Relaxed structures from a DFT study of these cases:
- P on Si's site with added H near the interface of SiO2 on Si(001)
- P on Si's site near the interface of SiO2 on Si(001)

They can include metastable forms and reference structures, such as a clean host or a free molecule. Learned potentials proposed many of the starting structures, and made any amorphous part.

A periodic cell (H6O86PSi165, net moment 1 μB), relaxed in r2SCAN:
258
Lattice="12.1738 0 0 0 12.1738 0 -0.3008 0.1299 29.8115" pbc="T T T"
O 0.968 8.322 -0.001
O 5.965 6.065 0.097
Si 9.346 11.247 0.104
O 3.805 1.381 0.21
Si 2.462 8.953 0.396
Si 2.252 0.921 0.531
O 10.397 10.08 0.475
Si 4.476 5.549 0.635
Si 11.729 7.675 0.633
Si 7.1 10.561 0.622
Si 5.286 1.914 0.69
Si 11.893 3.903 0.732
Si 7.456 6.61 0.66
Si 9.546 3.275 0.89
O 9.86 0.294 1.02
Si 2.306 10.979 1.679
Si 3.507 7.335 1.821
Si 6.098 0.07 1.925
Si 1.096 2.423 1.947
Si 7.19 8.581 1.925
Si 10.892 9.427 1.92
Si 8.395 4.955 2.032
Si 12.085 5.862 1.986
Si 4.806 3.727 2.063
Si 9.64 1.387 2.222
Si 4.154 11.553 3.149
Si 5.311 8 3.24
Si 0.495 10.412 3.166
Si 2.9 3.13 3.313
Si 1.749 6.634 3.259
Si 9.022 9.082 3.332
Si 7.783 0.678 3.441
Si 6.622 4.272 3.411
Si 10.225 5.544 3.387
Si 11.559 1.773 3.453
Si 1.098 8.538 4.545
Si 3.516 1.21 4.568
Si 5.963 6.165 4.644
Si 4.725 9.79 4.631
Si 10.844 3.667 4.701
Si 2.336 4.906 4.723
Si 8.414 10.947 4.678
Si 12.094 12.099 4.731
Si 7.171 2.468 4.797
Si 9.619 7.328 4.764
Si 1.747 0.598 6.027
Si 5.295 1.819 6.034
Si 4.169 5.516 6.043
Si 11.491 7.954 6.021
Si 2.901 9.141 5.979
Si 6.562 10.352 6.021
Si 9.028 3.06 6.09
Si 0.489 4.295 6.052
Si 7.765 6.718 6.067
Si 10.229 11.543 6.061
Si 9.623 1.215 7.415
Si 1.1 2.443 7.38
Si 4.731 3.665 7.391
Si 8.383 4.887 7.431
Si 12.061 6.12 7.401
Si 3.527 7.335 7.39
Si 7.157 8.536 7.42
Si 10.839 9.732 7.425
Si 2.32 10.949 7.388
Si 5.94 12.173 7.393
Si 7.768 0.623 8.752
Si 11.449 1.845 8.759
Si 2.911 3.068 8.755
Si 6.545 4.259 8.777
Si 10.228 5.508 8.762
Si 1.712 6.705 8.764
Si 5.341 7.916 8.79
Si 8.996 9.117 8.775
Si 0.493 10.365 8.763
Si 4.126 11.546 8.77
Si 3.513 1.231 10.101
Si 7.161 2.445 10.136
Si 10.847 3.682 10.129
Si 2.319 4.881 10.141
Si 1.081 8.524 10.113
Si 8.372 10.963 10.099
Si 12.047 12.197 10.113
Si 5.926 6.07 10.169
Si 9.585 7.285 10.155
Si 4.719 9.73 10.152
Si 10.198 11.591 11.437
Si 1.697 0.626 11.472
Si 5.317 1.836 11.485
Si 8.995 3.095 11.474
Si 0.514 4.258 11.508
Si 7.763 6.654 11.537
Si 11.431 7.909 11.472
Si 2.887 9.087 11.502
Si 6.553 10.365 11.478
Si 4.104 5.472 11.571
Si 9.601 1.26 12.782
Si -0.104 6.092 12.844
Si 7.117 8.517 12.818
Si 10.78 9.755 12.774
Si 2.286 10.946 12.787
Si 5.938 12.197 12.839
Si 1.11 2.426 12.894
Si 4.697 3.619 12.922
Si 8.376 4.836 12.961
Si 3.458 7.294 12.952
Si 8.935 9.18 14.117
Si 0.431 10.373 14.097
Si 7.778 0.732 14.15
Si 11.393 1.852 14.172
Si 10.297 5.504 14.224
Si 5.321 7.933 14.234
Si 4.108 11.498 14.153
Si 2.928 2.9 14.331
Si 6.5 4.197 14.325
Si 1.601 6.72 14.35
Si 8.332 11.056 15.417
Si 9.628 7.396 15.46
Si 12.012 12.17 15.457
Si 3.573 1.045 15.643
Si 10.946 3.667 15.605
Si 5.861 6.1 15.575
Si 0.962 8.631 15.574
Si 4.73 9.749 15.605
Si 7.152 2.376 15.762
Si 1.884 5.481 16.375
P 0.987 3.419 16.497
Si 7.869 6.551 16.702
Si 10.211 11.428 16.75
Si 1.737 0.117 16.829
Si 6.432 10.909 16.785
Si 8.926 3.531 16.912
Si 11.166 8.473 16.898
Si 2.769 9.364 16.876
Si 5.538 1.027 16.998
Si 4.16 5.636 17.146
O 8.323 5.041 17.157
O 10.62 9.945 17.327
O 2.258 10.831 17.367
O 0.954 6.158 17.564
H 4.54 4.375 17.85
H 9.937 0.156 17.9
O 7.789 7.566 17.98
O 1.238 0.77 18.242
O 1.016 3.365 18.178
O 3.031 8.47 18.239
O 6.968 10.168 18.166
O 11.332 7.77 18.359
O 9.293 3.097 18.451
O 10.796 5.25 18.681
Si -0.177 6.341 18.706
Si 4.148 7.386 18.736
Si 7.045 8.701 18.851
O 5.517 8.21 19.021
Si 1.6 2.101 19.061
Si 4.628 1.339 19.195
O 3.214 2.185 19.221
Si 9.864 4.208 19.505
O 4.359 12.01 19.794
O 0.515 6.355 20.148
O 5.64 2.14 20.178
O 3.778 6.79 20.226
O 7.861 8.838 20.235
O 8.648 4.936 20.289
O 0.842 2.051 20.483
O 10.796 3.464 20.562
H 2.171 11.042 20.648
O 6.198 5.799 20.723
O 8.034 1.38 20.976
O 10.657 0.902 21.12
Si 3.522 11.398 21.069
Si 11.585 2.235 21.214
H 2.489 7.961 21.196
O 8.873 11.112 21.175
Si 6.649 2.06 21.441
Si 7.464 5.029 21.384
Si 4.849 6.397 21.403
Si 9.183 0.448 21.63
Si 0.579 6.96 21.64
Si 8.18 9.707 21.563
O 4.254 10.091 21.687
O 1.736 8.074 21.787
O 6.981 3.571 21.906
O 11.347 7.648 22.027
O 3.474 0.38 22.203
O 5.224 7.727 22.231
O 4.181 5.256 22.323
O 6.777 9.923 22.332
O 0.81 5.681 22.61
O 9.19 8.967 22.561
Si 5.313 9.298 22.605
O 5.967 1.206 22.654
O 7.894 5.881 22.697
O 11.827 2.64 22.759
O 9.073 0.638 23.238
Si 4.434 1.19 23.212
O 3.945 2.723 23.174
O 10.009 4.539 23.235
Si 10.436 8.21 23.225
Si 3.961 4.269 23.583
Si 11.064 3.51 23.892
Si 9.003 5.645 23.854
Si 1.127 5.341 24.149
O 9.833 7.002 24.132
O 11.323 9.149 24.21
O 5.029 9.454 24.202
O 2.534 4.582 24.253
O 11.326 0.221 24.438
Si 9.892 0.951 24.589
O 4.312 0.492 24.681
O -0.012 4.341 24.738
O 5.107 4.518 24.706
O 10.186 2.524 24.821
O 1.748 12.009 24.933
O 1.17 6.707 24.995
O 4.818 7.063 25.134
O 8.36 5.127 25.236
Si 5.461 8.513 25.456
O 7.089 8.485 25.6
Si 0.265 12.155 25.574
Si 3.136 0.121 25.739
Si 11.21 9.383 25.819
O 9.085 0.429 25.867
Si 4.97 5.636 25.873
O 9.616 9.437 26.087
O -0.196 10.751 26.276
O 0.347 1.315 26.533
Si 1.143 7.39 26.457
O 2.287 8.536 26.492
O 11.887 8.142 26.628
Si 8.1 9.266 26.608
O 2.94 1.403 26.722
Si 7.756 5.088 26.73
O 3.35 11.017 26.705
O 3.696 5.252 26.769
O 6.296 5.779 26.774
O 7.472 10.75 26.797
O 4.843 8.979 26.885
O 7.452 3.568 27.176
Si 3.346 9.494 27.248
Si 8.289 12.099 27.159
Si 1.578 1.928 27.438
O 1.759 3.55 27.597
O 1.397 6.21 27.558
O 7.275 1.045 27.712
O 8.756 5.879 27.736
Si 2.483 5.008 27.797
O 8.191 8.477 28.015
Si 7.278 2.515 28.383
O 9.319 11.74 28.356
Si 8.745 7.148 28.779
O 3.018 9.402 28.836
O 1.274 1.213 28.865
H -0.175 4.27 29.135
O 5.886 2.591 29.227
H 6.011 10.476 29.191
O 8.551 2.785 29.337
O 3.147 5.155 29.27
O 10.27 7.415 29.32

A periodic cell (H6O86PSi165, charge -1), relaxed in r2SCAN:
258
Lattice="12.1738 0 0 0 12.1738 0 -0.3008 0.1299 29.8115" pbc="T T T"
O 5.962 6.075 0.089
Si 9.33 11.247 0.126
O 3.794 1.393 0.204
Si 2.455 8.96 0.398
Si 2.244 0.924 0.535
O 10.376 10.069 0.47
Si 4.479 5.556 0.636
Si 11.725 7.679 0.627
Si 7.083 10.57 0.624
Si 5.277 1.925 0.682
Si 11.879 3.906 0.719
Si 7.452 6.616 0.661
Si 9.535 3.272 0.883
O 9.862 0.281 1.046
Si 2.291 10.986 1.679
Si 3.494 7.34 1.813
Si 6.081 0.084 1.919
Si 1.081 2.431 1.939
Si 7.177 8.588 1.919
Si 10.88 9.426 1.918
Si 8.383 4.955 2.02
Si 12.073 5.864 1.974
Si 4.797 3.735 2.059
Si 9.628 1.396 2.227
Si 4.136 11.569 3.142
Si 1.731 6.645 3.248
Si 5.295 8.011 3.23
Si 0.472 10.427 3.159
Si 2.883 3.147 3.301
Si 9.007 9.092 3.324
Si 7.763 0.695 3.434
Si 6.609 4.287 3.401
Si 10.209 5.55 3.374
Si 11.544 1.792 3.452
Si 1.075 8.551 4.53
Si 3.494 1.228 4.555
Si 5.942 6.176 4.631
Si 4.706 9.805 4.617
Si 10.823 3.681 4.697
Si 2.313 4.92 4.713
Si 9.594 7.331 4.748
Si 8.395 10.961 4.662
Si 12.068 12.115 4.726
Si 7.152 2.487 4.785
Si 1.723 0.62 6.012
Si 5.275 1.846 6.014
Si 0.465 4.315 6.045
Si 4.145 5.535 6.028
Si 11.463 7.963 5.999
Si 2.878 9.159 5.959
Si 6.544 10.369 6
Si 9.002 3.077 6.084
Si 7.739 6.73 6.053
Si 10.196 11.566 6.055
Si 9.582 1.237 7.418
Si 1.071 2.462 7.368
Si 4.7 3.684 7.376
Si 8.351 4.903 7.422
Si 12.032 6.141 7.392
Si 3.497 7.354 7.369
Si 7.127 8.55 7.397
Si 10.804 9.739 7.394
Si 2.301 10.971 7.363
Si 5.927 12.2 7.358
Si 11.415 1.872 8.746
Si 2.88 3.092 8.741
Si 1.686 6.728 8.747
Si 0.462 10.37 8.711
Si 4.12 11.582 8.724
Si 7.72 0.649 8.761
Si 6.505 4.284 8.764
Si 10.19 5.536 8.75
Si 5.307 7.944 8.764
Si 8.962 9.13 8.751
Si 3.49 1.245 10.068
Si 7.085 2.476 10.148
Si 10.809 3.714 10.117
Si 2.285 4.902 10.126
Si 5.877 6.099 10.145
Si 9.557 7.316 10.147
Si 1.063 8.558 10.082
Si 4.698 9.779 10.102
Si 8.335 10.967 10.082
Si 12.004 12.188 10.053
Si 1.663 0.584 11.384
Si 8.943 3.121 11.448
Si 11.427 7.921 11.444
Si 2.888 9.135 11.445
Si 10.172 11.584 11.399
Si 5.226 1.893 11.527
Si 0.474 4.302 11.496
Si 7.707 6.692 11.506
Si 6.513 10.381 11.464
Si 4.055 5.541 11.557
Si 9.548 1.256 12.717
Si 1.032 2.357 12.744
Si 7.056 8.533 12.827
Si 10.782 9.766 12.753
Si 2.247 10.954 12.765
Si 5.892 12.219 12.82
Si 8.308 4.872 12.917
Si -0.021 6.178 12.851
Si 3.369 7.364 12.903
Si 4.56 3.703 12.969
Si 7.752 0.734 14.108
Si 11.352 1.807 14.078
Si 10.268 5.573 14.092
Si 8.918 9.189 14.067
Si 0.422 10.361 14.12
Si 4.075 11.507 14.133
Si 5.233 7.936 14.233
Si 2.705 2.857 14.321
Si 6.435 4.224 14.324
Si 1.733 6.593 14.409
Si 11.023 3.737 15.364
Si 9.599 7.406 15.41
Si 8.344 11.061 15.367
Si 12.012 12.196 15.443
Si 1.019 8.564 15.52
Si 3.569 1.058 15.626
Si 5.779 6.099 15.609
Si 4.674 9.774 15.613
Si 7.196 2.401 15.714
P 1.13 3.521 15.813
Si 7.848 6.548 16.669
Si 6.449 10.89 16.723
Si 10.225 11.395 16.719
Si 1.722 0.233 16.843
Si 9.039 3.562 16.823
Si 11.211 8.435 16.811
Si 2.7 9.449 16.916
Si 5.589 1.012 16.954
O 8.393 5.051 17.083
O 10.653 9.903 17.261
Si 4.252 5.564 17.363
O 2.177 10.924 17.44
Si 1.998 4.7 17.457
O 0.963 5.925 17.735
H 9.927 12.249 17.9
O 7.763 7.519 17.989
O 7.017 10.147 18.096
O 1.28 1.117 18.152
H 5.029 4.586 18.192
O 11.376 7.721 18.273
O 3.018 8.528 18.267
O 9.357 3.084 18.363
O 1.827 3.712 18.772
O 10.767 5.253 18.807
Si 11.975 6.324 18.78
Si 4.141 7.453 18.773
Si 7.057 8.703 18.826
O 5.516 8.275 19.052
Si 4.868 1.148 19.236
Si 1.857 2.162 19.237
O 3.407 1.812 19.497
Si 9.867 4.116 19.514
O 4.753 11.809 19.879
O 5.883 2.03 20.145
O 0.49 6.449 20.217
O 7.885 8.85 20.21
O 8.626 4.785 20.313
O 3.786 6.871 20.283
O 10.821 3.317 20.514
H 2.362 11.107 20.474
O 0.943 1.978 20.566
O 6.202 5.78 20.723
Si 3.692 11.327 21.037
O 8.223 1.49 21.103
O 8.847 11.134 21.144
O 10.779 0.799 21.228
Si 11.666 2.167 21.239
H 2.482 8.041 21.328
Si 7.454 4.997 21.396
Si 4.862 6.389 21.415
Si 6.763 2.048 21.494
Si 8.169 9.722 21.539
Si 9.272 0.412 21.685
Si 0.566 7.001 21.715
O 4.203 9.952 21.728
O 1.724 8.103 21.921
O 6.932 3.578 21.982
O 11.323 7.677 22.079
O 3.615 0.295 22.189
O 4.174 5.229 22.303
O 5.296 7.662 22.306
O 6.757 9.927 22.298
O 9.17 9.011 22.573
Si 5.332 9.244 22.63
O 6.061 1.181 22.688
O 0.782 5.694 22.651
O 7.92 5.884 22.676
O 11.864 2.667 22.767
O 3.997 2.681 23.145
Si 4.514 1.154 23.208
O 10.039 4.569 23.248
O 9.112 0.5 23.298
Si 10.4 8.246 23.256
Si 3.969 4.229 23.555
Si 11.077 3.514 23.893
Si 9.007 5.658 23.853
O 2.528 4.511 24.215
Si 1.141 5.312 24.168
O 9.792 7.036 24.158
O 11.299 9.18 24.235
O 5.073 9.444 24.227
O 11.378 0.223 24.454
Si 9.931 0.923 24.613
O 4.356 0.492 24.694
O 5.099 4.507 24.691
O 10.176 2.511 24.783
O -0.008 4.33 24.772
O 1.791 11.997 24.95
O 1.231 6.669 25.027
O 4.827 7.058 25.143
O 8.35 5.124 25.226
Si 5.486 8.497 25.479
O 7.115 8.467 25.626
Si 0.309 12.149 25.589
Si 3.18 0.12 25.75
Si 11.227 9.39 25.847
O 9.146 0.435 25.916
Si 4.962 5.62 25.86
O 9.64 9.438 26.146
O -0.163 10.75 26.3
O 0.379 1.318 26.531
Si 1.174 7.384 26.471
O 2.311 8.536 26.501
O -0.258 8.134 26.622
Si 8.112 9.27 26.632
O 2.971 1.399 26.736
Si 7.753 5.089 26.722
O 3.68 5.242 26.746
O 3.397 11.014 26.714
O 6.282 5.756 26.771
O 7.484 10.757 26.784
O 4.867 8.962 26.908
O 7.468 3.568 27.173
Si 8.296 12.103 27.171
Si 3.371 9.492 27.261
Si 1.603 1.924 27.445
O 1.769 3.546 27.601
O 1.409 6.216 27.589
O 7.263 1.047 27.692
O 8.745 5.9 27.72
Si 2.49 5.004 27.801
O 8.176 8.496 28.046
Si 7.272 2.513 28.375
O 9.303 11.749 28.381
Si 8.739 7.155 28.785
O 3.024 9.41 28.843
O 1.276 1.206 28.863
H -0.192 4.273 29.12
O 5.876 2.596 29.211
H 6.01 10.494 29.18
O 8.544 2.764 29.334
O 3.168 5.146 29.263
O 10.271 7.419 29.307
O 0.66 8.462 29.801

A periodic cell (H6O86PSi165, charge +1), relaxed in r2SCAN:
258
Lattice="12.1738 0 0 0 12.1738 0 -0.3008 0.1299 29.8115" pbc="T T T"
O 5.96 6.056 0.092
Si 9.329 11.237 0.109
O 3.79 1.378 0.209
Si 2.458 8.951 0.394
Si 2.237 0.916 0.52
O 10.367 10.051 0.455
Si 4.477 5.539 0.637
Si 11.729 7.667 0.62
Si 7.08 10.554 0.607
Si 5.273 1.909 0.678
Si 11.873 3.893 0.713
Si 7.451 6.596 0.653
Si 9.53 3.254 0.876
O 9.861 0.253 1.056
Si 2.283 10.977 1.669
Si 3.491 7.325 1.81
Si 6.077 0.062 1.908
Si 1.074 2.416 1.933
Si 7.171 8.572 1.906
Si 10.873 9.413 1.902
Si 8.377 4.934 2.019
Si 12.069 5.85 1.971
Si 4.793 3.717 2.06
Si 9.622 1.378 2.222
Si 0.465 10.413 3.145
Si 4.129 11.551 3.129
Si 1.728 6.627 3.242
Si 5.291 7.994 3.22
Si 2.877 3.128 3.295
Si 8.999 9.073 3.311
Si 7.755 0.672 3.426
Si 11.54 1.774 3.445
Si 6.604 4.263 3.403
Si 10.204 5.533 3.367
Si 3.489 1.206 4.546
Si 1.064 8.535 4.516
Si 5.935 6.158 4.623
Si 4.694 9.786 4.603
Si 10.816 3.662 4.687
Si 2.306 4.9 4.705
Si 9.585 7.315 4.738
Si 8.385 10.938 4.651
Si 12.061 12.094 4.714
Si 7.14 2.456 4.784
Si 2.867 9.139 5.944
Si 1.718 0.597 5.999
Si 5.262 1.809 6.017
Si 0.458 4.293 6.034
Si 4.139 5.51 6.019
Si 7.729 6.714 6.043
Si 11.454 7.947 5.988
Si 6.528 10.349 5.986
Si 10.19 11.539 6.038
Si 8.995 3.05 6.071
Si 9.573 1.204 7.399
Si 1.061 2.436 7.352
Si 4.693 3.655 7.366
Si 8.339 4.878 7.399
Si 12.02 6.121 7.374
Si 3.486 7.333 7.352
Si 7.11 8.537 7.385
Si 10.795 9.72 7.388
Si 2.291 10.948 7.352
Si 5.909 12.158 7.37
Si 7.718 0.614 8.749
Si 11.404 1.836 8.723
Si 2.872 3.054 8.725
Si 6.505 4.251 8.749
Si 10.175 5.514 8.724
Si 1.675 6.705 8.727
Si 8.939 9.129 8.735
Si 0.455 10.359 8.703
Si 4.096 11.529 8.741
Si 5.291 7.919 8.752
Si 3.483 1.212 10.062
Si 7.097 2.443 10.127
Si 10.78 3.678 10.074
Si 2.272 4.873 10.096
Si 5.873 6.071 10.116
Si 9.508 7.297 10.101
Si 1.05 8.536 10.061
Si 4.674 9.716 10.135
Si 8.326 10.953 10.097
Si 11.996 12.172 10.055
Si 1.661 0.555 11.388
Si 8.941 3.097 11.444
Si 0.449 4.25 11.434
Si 11.363 7.959 11.365
Si 10.169 11.589 11.417
Si 5.248 1.84 11.491
Si 4.061 5.466 11.521
Si 7.682 6.679 11.492
Si 2.839 9.071 11.49
Si 6.496 10.358 11.473
Si 1.048 2.352 12.741
Si 11.96 6.133 12.686
Si 9.569 1.268 12.752
Si 7.034 8.508 12.825
Si 10.749 9.748 12.753
Si 2.245 10.927 12.781
Si 5.896 12.203 12.828
Si 4.625 3.647 12.922
Si 8.258 4.848 12.89
Si 3.405 7.249 12.924
Si 7.757 0.736 14.117
Si 11.409 1.814 14.112
Si 10.187 5.561 14.068
Si 8.888 9.181 14.078
Si 0.418 10.287 14.107
Si 4.055 11.551 14.147
Si 2.762 2.929 14.25
Si 1.482 6.626 14.233
Si 6.435 4.215 14.339
Si 5.225 7.931 14.271
Si 11.042 3.787 15.346
P 1.377 4.507 15.304
Si 9.581 7.403 15.417
Si 8.324 11.059 15.376
Si 12.001 12.133 15.439
Si 5.793 6.098 15.632
Si 0.985 8.516 15.613
Si 4.675 9.801 15.616
Si 3.539 1.115 15.655
Si 7.205 2.4 15.723
Si 7.844 6.569 16.699
Si 10.197 11.396 16.734
Si 1.706 0.175 16.829
Si 6.441 10.914 16.75
Si 9.049 3.596 16.85
Si 11.153 8.421 16.867
Si 2.744 9.408 16.93
Si 5.577 1.04 16.98
O 8.382 5.071 17.107
O 10.62 9.903 17.274
Si 2.069 4.866 17.417
O 2.171 10.876 17.405
Si 4.348 5.61 17.465
O 1.012 6.04 17.781
H 9.925 0.098 17.902
O 7.742 7.56 17.991
O 1.22 1.054 18.114
O 7.022 10.184 18.117
H 5.073 4.554 18.232
O 11.338 7.736 18.329
O 3.053 8.518 18.286
O 9.377 3.106 18.372
O 1.711 3.622 18.391
O 10.808 5.246 18.774
Si 11.98 6.351 18.829
Si 4.19 7.493 18.861
Si 7.081 8.747 18.869
Si 1.799 2.173 19.124
O 5.539 8.341 19.13
Si 4.814 1.191 19.248
O 3.361 1.913 19.399
Si 9.864 4.162 19.524
O 4.645 11.85 19.848
O 5.823 2.057 20.166
O 7.945 8.877 20.22
O 8.612 4.862 20.265
O 0.49 6.441 20.258
O 3.796 6.897 20.339
O 0.903 2.114 20.462
H 2.313 11.095 20.545
O 10.775 3.392 20.571
O 6.198 5.797 20.745
O 8.19 1.453 21.042
Si 3.654 11.348 21.069
O 10.783 0.856 21.18
Si 11.655 2.229 21.232
O 8.917 11.135 21.158
Si 7.467 5.018 21.396
H 2.49 8.06 21.396
Si 6.759 2.048 21.487
Si 4.881 6.412 21.475
Si 8.208 9.743 21.567
Si 9.287 0.441 21.665
O 4.222 9.992 21.745
Si 0.566 7.017 21.759
O 1.691 8.157 21.924
O 6.977 3.578 21.951
O 11.308 7.664 22.102
O 3.603 0.347 22.182
O 5.327 7.703 22.324
O 6.776 9.97 22.279
O 4.186 5.259 22.354
O 9.17 9.013 22.616
Si 5.359 9.287 22.648
O 6.064 1.188 22.685
O 0.827 5.71 22.674
O 7.94 5.888 22.678
O 11.893 2.684 22.762
Si 4.519 1.174 23.221
O 4.022 2.706 23.158
O 9.129 0.573 23.269
O 10.053 4.57 23.258
Si 10.403 8.242 23.294
Si 3.985 4.244 23.6
Si 11.099 3.521 23.904
Si 9.015 5.652 23.869
Si 1.16 5.324 24.2
O 9.794 7.03 24.189
O 5.104 9.475 24.241
O 2.543 4.516 24.255
O 11.317 9.17 24.258
O 11.377 0.212 24.447
Si 9.941 0.934 24.61
O 4.359 0.492 24.691
O 5.118 4.519 24.727
O 10.211 2.515 24.799
O 0.007 4.339 24.783
O 1.797 11.997 24.946
O 1.237 6.682 25.05
O 4.839 7.075 25.145
O 8.341 5.108 25.226
Si 5.504 8.511 25.49
O 7.131 8.466 25.63
Si 0.313 12.151 25.585
Si 3.182 0.122 25.753
O 9.131 0.432 25.892
Si 4.974 5.646 25.885
Si 11.239 9.396 25.869
O 9.651 9.443 26.158
O -0.154 10.76 26.31
O 0.382 1.327 26.517
Si 1.181 7.394 26.496
O 2.322 8.541 26.516
Si 8.124 9.268 26.64
O 2.973 1.405 26.732
Si 7.753 5.089 26.728
O -0.249 8.145 26.652
O 3.404 11.02 26.721
O 3.69 5.273 26.768
O 6.296 5.784 26.791
O 7.488 10.752 26.793
O 4.88 8.972 26.918
O 7.45 3.572 27.18
Si 8.295 12.105 27.16
Si 3.384 9.499 27.268
Si 1.602 1.933 27.433
O 1.771 3.554 27.591
O 1.413 6.223 27.612
O 7.258 1.044 27.681
O 8.762 5.888 27.718
Si 2.491 5.008 27.808
O 8.185 8.489 28.054
Si 7.264 2.506 28.37
O 9.307 11.762 28.373
Si 8.746 7.142 28.779
O 1.272 1.214 28.853
O 3.037 9.413 28.854
H -0.193 4.259 29.116
O 5.872 2.583 29.216
H 5.997 10.476 29.171
O 8.538 2.75 29.331
O 3.162 5.123 29.277
O 10.276 7.4 29.309
O 0.665 8.45 29.803
